Ba4SrInGa5 (space group P-6m2) was studied in DFT (r2SCAN), where its density of states within about 0.4 eV of the Fermi level equals 0.558 states/eV per atom. HfIrGa5 (space group P4/mmm) was studied in hybrid DFT (HSE06), where its density of states within about 0.4 eV of the Fermi level equals 0.283 states/eV per atom. Within DFT (r2SCAN), a neutral missing Mg atom (next to 6 Ga and 6 Mg) in GaMg2 (space group R32) (24-atom cell) is found to have a mean outward shift of the defect site's first shell of neighbours of -0.015 Å and a largest shift of a host atom of 0.624 Å. Within hybrid DFT (HSE06), CaCl6GeNa2 (space group R3) is found to have a lattice constant a of 6.975 Å and a lattice constant c of 18.63 Å. A neutral missing Nb atom (site 1 of 4) in N5Nb7Ta (space group Amm2) (26-atom cell) was studied in DFT (r2SCAN), where its mean outward shift of the defect site's first shell of neighbours equals -0.040 Å and its largest shift of a host atom equals 0.141 Å. a LaRhSn(10-10) slab (space group P-62m) (19.3 Å film) was studied in r2SCAN+SOC, where its density of states within about 0.2 eV of the Fermi level equals 0.669 states/eV per atom. Within hybrid DFT (HSE06), a CuOSSc(100) slab (space group P4/nmm) (14.4 Å film) (remark: doubtful: the cells may differ in a second way, such as a distortion that only some of them made, so their differences needn't come from the stated change) is found to have an ionization energy of 4.69 eV. Within r2SCAN+D3(BJ), a two-dimensional (2D) nanosheet of NbS8Sn3 (space group C2/m) (2 layers) is found to have a theoretical band gap of 0.00 eV. Within DFT (PBEsol), the (010) surface of CaAs2 (space group Pnma) (7.6 Å film) is found to have a theoretical band gap of 0.60 eV. Within PET-MAD-S 1.6 (machine-learned potential), a neutral Ge-on-Sn antisite (next to 3 C and 1 Ge) in Sn2Si6C5Ge3 (space group Pm) (32-atom cell, from the pure elements) is found to have a formation energy of -0.39 eV. Within hybrid DFT (HSE06), a CdPbSnTe3(100) slab (space group Imm2) (8.8 Å film) is found to have a theoretical smallest direct gap of 1.237 eV. Within DFT (PBEsol), a neutral H interstitial in La2NiPtO6 (space group C2/m) (30-atom cell, from the pure elements) (remark: not the ground state) is found to have a formation energy of 0.60 eV. Sr2IrAuIn4 (space group Amm2) was studied in DFT (r2SCAN), where its formation energy equals -0.58 eV per atom. A neutral missing Ga atom (next to 2 As and 2 P) in ordered In0.5Ga0.5P0.75As0.25 (space group Amm2) (32-atom cell, from the pure elements) was studied in DFT (PBEsol) (remark: doubtful), where its formation energy equals 3.53 eV. Within DFT (PBEsol), BaO6SnSrTi (space group F-43m) is found to have a bulk modulus of 168 GPa. an AsSb3Sc6Se2(010) slab (space group C2/m) (5.9 Å film) was studied in hybrid DFT (HSE06) (remark: doubtful: it includes the strain energy of another functional's geometry), where its surface energy equals 1.00 J/m².